Simulation summary

formula & system & method & remark & result \\
\hline
amorphous TiO2 with 4.1 OH per nm² & MoF6 adsorbed, 1.46 nm² cell, gas at 10 Pa & transition-state theory on ωB97M-V//r2SCAN+rVV10 & not checked against measurements; one patch of a glass that a learned potential made & log10 of the equilibrium site occupancy (fraction of sites) by the intact molecule at 250 °C, neglecting reactions -5.8 \\
non-crystalline Si3N4 with 4.3 surface NH2 and 4.3 surface NH per square nanometer & MoCl5 adsorbed on a full inhibitor layer of benzotriazole (bound by benzotriazole + NH2* → C6H4N3* + NH3; 3.4 per nm²), less one molecule per cell,, 10 Pa gas pressure, 1.16 nm² cell & transition-state theory on HSE06-D3(BJ)//r2SCAN+rVV10 & not checked against measurements; one patch of a glass that a learned potential made; the slab has a lower form; with estimated vibrations & log10 of the equilibrium site occupancy (fraction of sites) by the intact molecule at 400 °C, neglecting reactions -4.6 \\